Computed values

CaSnAs₂ in I4̄2d by r²SCAN+D3(BJ)-ATM → hole effective mass (harmonic mean over directions) 0.346 m_e
GaAl₂P₂As in I4̄m2 by rSCAN → hole effective mass (harmonic mean over directions) 0.281 m_e
K₂CdSiS₄ in C2 by SG4 → hole effective mass (harmonic mean over directions) 2.407 m_e
Y₂SiMoO₈ in I4̄ by PBEsol (remark: doubtful) → hole effective mass (harmonic mean over directions) 3.796 m_e